[PBEsol (partly with r2SCAN force constants) + T-matrix and Boltzmann transport] 3C-SiC in F-43m, Co on C's site, charge +2, 1 unpaired electron, Co relaxed off the site, like an interstitial beside a vacancy, no free-carrier scattering (remark: the same calculation in r2SCAN missed its lab check on dopants that give free carriers; the defect's scattering is probably a little low; leaves out scattering by the defect's spin or reorientation; may not be converged in the phonon mesh; rough, as it's largely extrapolated to long waves; from a small supercell, whose images affect the defect strongly; the force constants are rough; sensitive to a small gap between the defect's levels): κ_ph (T = 300 K, n_def = 1 × 10²¹ cm⁻³) = 54.5 W/m-K
[HSE06 (partly with r2SCAN force constants) + T-matrix and Boltzmann transport] monoclinic hafnium(IV) oxide, Hf-site Au, charge state -3, off-site Au (interstitial–vacancy-like), free-carrier scattering neglected, directionally averaged (remark: the same calculation in r2SCAN missed its lab check on dopants that give free carriers; the defect's scattering is probably a little low; the host's anharmonic force constants fit less well than usual): lattice thermal conductivity (LTC) with 1 × 10^17 defects/cm^3 at T = 300 K = 13.0 W/m-K, lattice thermal conductivity at 300 K for a defect concentration of 1 × 10¹⁸ cm⁻³ = 12.9 W/m-K, k_L (300 K, defect conc. 1e19 cm⁻³) = 12.0 W/m-K, κ_latt(300 K) at a defect concentration of 1×10²⁰ cm⁻³ = 8.24 W/m-K, κ_ph (T = 300 K, n_def = 1 × 10²¹ cm⁻³) = 3.76 W/m-K
[HSE06 (partly with r2SCAN force constants) + T-matrix and Boltzmann transport] BN in F-43m, Cl on N's site, neutral, 1e20 defects/cm³ (remark: the same calculation in r2SCAN missed its lab check; from a small supercell, whose images affect the defect strongly): κ_L (300 K, boundary MFP 20 nm) = 51.0 W/m-K, κ_L (300 K, boundary MFP 100 nm) = 113 W/m-K, κ_L (300 K, boundary MFP 1000 nm) = 212 W/m-K
[r2SCAN + T-matrix and Boltzmann transport] rutile tin(IV) oxide, Sn-site Mn, neutral defect with 3 unpaired electrons, concentration 1 × 10²⁰ cm⁻³, directionally averaged (remark: this method missed its lab check; leaves out scattering by the defect's spin or reorientation): LTC at 300 K with the defect modelled solely by its mass difference ΔM = 42.6 W/m-K, κ_L (300 K, defect IFC perturbation only) = 43.2 W/m-K
[r2SCAN + T-matrix and Boltzmann transport] alpha-Ga2O3 in R-3c, Ni on Ga's site, charge -1, 2 unpaired electrons, no free-carrier scattering, 1e20 defects/cm³, averaged over directions (remark: this method missed its lab check on dopants that give free carriers; the defect's scattering is probably a little low; leaves out scattering by the defect's spin or reorientation): κ_L (300 K, boundary MFP 20 nm) = 5.88 W/m-K, κ_L (300 K, boundary MFP 100 nm) = 9.15 W/m-K, κ_L (300 K, boundary MFP 1000 nm) = 13.5 W/m-K
[r2SCAN + T-matrix and Boltzmann transport] beta-Si3N4 in P63/m, Ir on Si's site, charge +1, no free-carrier scattering, averaged over directions (remark: this method missed its lab check on dopants that give free carriers; the defect's scattering is probably a little low; this method makes the pure crystal's conductivity far too high): lattice thermal conductivity (LTC) with 1 × 10^17 defects/cm^3 at T = 300 K = 203 W/m-K, lattice thermal conductivity at 300 K for a defect concentration of 1 × 10¹⁸ cm⁻³ = 188 W/m-K, k_L (300 K, defect conc. 1e19 cm⁻³) = 132 W/m-K, κ_latt(300 K) at a defect concentration of 1×10²⁰ cm⁻³ = 52.2 W/m-K
[PBEsol (partly with r2SCAN force constants) + T-matrix and Boltzmann transport] diamond cubic Si in Fd-3m, K on Si's site, neutral, 1 unpaired electron, K relaxed off the site, 1e20 defects/cm³ (remark: the same calculation in r2SCAN missed its lab check; leaves out scattering by the defect's spin or reorientation; from a small supercell, whose images affect the defect strongly; rough, as an atom is too loosely held to be harmonic; rough, as it relaxed to another structure than r2SCAN's; that move may be an artifact of one k-point; sensitive to a small gap between the defect's levels): κ_L (300 K, boundary MFP 20 nm) = 9.62 W/m-K, κ_L (300 K, boundary MFP 100 nm) = 15.1 W/m-K, κ_L (300 K, boundary MFP 1000 nm) = 20.1 W/m-K
[PBEsol (partly with r2SCAN force constants) + T-matrix and Boltzmann transport] zinc monoxide, O-site N, uncharged, spin moment 1 μ_B per defect, 1e20 defects per cm³ (remark: the same calculation in r2SCAN missed its lab check; leaves out scattering by the defect's spin or reorientation; the change in the bonds probably reaches beyond the atoms calculated; sensitive to a small gap between the defect's levels): lattice thermal conductivity perpendicular to the c axis at 300 K = 40.1 W/m-K, c-axis lattice thermal conductivity κ_L at 300 K = 44.4 W/m-K